Within ωB97M-V//ωB97X-D3(BJ), the gas-phase dissociation GeCl4(py)⁺ (in loosely held pieces) → GeCl3(py) + Cl⁺ (py: pyridine) (remark: not checked against measurements; DFT may falsely share the charge between the ion's pieces) is found to have a reaction energy for dissociation at 0 K of 7.38 eV.
CH3C(CH3)N adsorbed on Si-terminated Mo3Si(110) was studied in RPBE//rev-vdW-DF2 (remark: the same calculation in rev-vdW-DF2 missed its lab check), where its ΔE_form with CH4, NH3 and H2 gases as the energy reference equals 3.02 eV.
heavily scandium-doped ZnO (P63mc, 6.25% of the zinc replaced, 2.6×10²¹ dopant atoms/cm³) (neutral dopants in a periodic supercell, undoped r2SCAN lattice parameters, without SOC) was studied in HSE06 on r2SCAN geometries (remark: not checked against measurements), where its shift of the valence band maximum on doping, referenced to the host atomic cores equals -0.033 eV, its fraction of spectral weight preserved at the valence band edge equals 77 %, its proportion of the VBM wavefunction residing on Sc equals 0.1 %, its energy shift of the bottom of the conduction band on doping, with the cores of the host atoms lined up equals -0.217 eV, its Bloch spectral weight of the CB edge equals 98 % and its Sc-projected weight of the conduction-band edge equals 2.3 %.
Within r2SCAN with HSE06 band edges, As on Al's site in α-Al2O3 (R-3c) (remark: the host's gap may be too narrow) is found to have a (2+/0) transition level above the valence band of 3.67 eV, a (2+/0) transition level below the conduction band of 4.44 eV, a (0/-) acceptor level above the valence band of 6.16 eV, a (0/-) acceptor level below the conduction band of 1.95 eV, a (-/2-) double acceptor level above the valence band of 6.63 eV and a (-/2-) double acceptor level below the conduction band of 1.48 eV.
Within PBEsol ΔSCF on r2SCAN+rVV10 geometries, a surface Co atom (bonded to 9 Co, and to S of the adsorbate; 0.1 Å above the adsorbate-free surface's top heavy atom; one of 2 alike) beside intact adsorbed EtSH on clean (0001) surface of cobalt (1.19 nm⁻² coverage) (remark: its lab check passed, but had no case like this; its calibration, in a metal, may not carry over; at best metastable, as a reacted form is lower; about the mean of a spin-split line) is found to have a Co 2p3/2 BE (vs. EF, one-point calibration to experiment) of 778.24 eV.
Within transition-state theory on optB88-vdW//r2SCAN+rVV10, HfCl4 adsorbed on a full inhibitor layer of butanal (bound by butanal → C4H7O* + ½ H2; 5.9 per nm²) on bare molybdenum(110) (1.54 nm² surface unit cell, gas-phase pressure of 10 Pa) (remark: not checked against measurements; with estimated vibrations) is found to have a log10(equilibrium coverage) of the molecularly adsorbed species at 250 °C, as a fraction of sites and with reactions neglected of -7.6.
an extra Mo atom in silicon-rich hydrogenated amorphous silicon nitride (SiN:H) with 13% H (charge 0, mean over cells) was studied in r²SCAN (remark: not checked against measurements; the glass is a bond-switching model; a lower path may be missing), where its activation barrier for moving 10 Å from the ground-state site equals 4.19 eV.
Within LAK ΔSCF on r2SCAN geometries, the metal atom (of those within 4 Å) whose 1s level changes most at interstitial H (charge +1) in low-density a-InGaZnO4 model with ρ = 5.53 g·cm⁻³ (remark: not checked against measurements; a learned potential made the glass; some sites aren't minima in HSE06; some sites include a lasting rearrangement of the glass) is found to have a 1σ width of the Zn 2p core-level shift (CLS) distribution for the 11 sites where that species is Zn of 0.27 eV.
Y substituting for Hf (Y_Hf) in monoclinic hafnium(IV) oxide (P21/c) (q = -1) was studied in r²SCAN, where its off-centre shift of yttrium relative to the lattice site equals 0.04 Å.
Within r2SCAN on r2SCAN+rVV10 geometries, one NH3 molecule in amorphous phosphosilicate with a 1:8 phosphorus-to-silicon atom ratio (represented by Si32P4O74) (lowest-energy solute site in one amorphous cell, centred 2.05 Å from the nearest atom of the solute-free host, minimum solute–host separation r(N–Si) = 1.99 Å) (remark: not checked against measurements; the glass is a bond-switching model) is found to have an E_sol (vs. free gas, < 0 if bound) of -0.50 eV.
Within HSE06 on r2SCAN+rVV10 geometries, a free-standing ZrO2 slab (parent phase: polar orthorhombic Pca21, orientation: (011), cation layers: 5) (bulk polarization along c, pristine surfaces) (remark: not checked against measurements; it may have no barrier to the lower form; only metastable; the k-mesh can miss a band edge) is found to have an ionization potential (IP) on the positive-polarization side of 5.45 eV, an ionization energy (IE) at the face with negative polarization charge of 6.88 eV, an electron affinity of the positive polar surface of 1.53 eV, an electron affinity (EA) on the face with negative polarisation charge of 2.97 eV and a calculated band gap Eg (counting any surface states) of 3.9 eV.
Within r2SCAN+rVV10//rev-vdW-DF2, cyclo[CH(SiCl2)CHCHCHCH]* -> (Cp)* + SiCl2* on Co/Si-terminated CoSi(100) (remark: not checked against measurements; the slab's lower magnetic state isn't used) is found to have a reaction energy with each species adsorbed separately of 0.23 eV.